Formula	Symmetry	Case	Functional	Remark	Density of states within about 0.2 eV of the Fermi level [states/eV per atom]	Mean Fermi velocity [10⁵ m/s]
Al2Ga	I4/mmm	-0.8% strain applied along the [100] axis	DFT (PBE)	doubtful: the k-mesh, or the interpolation on it, may be too coarse	0.341	13.31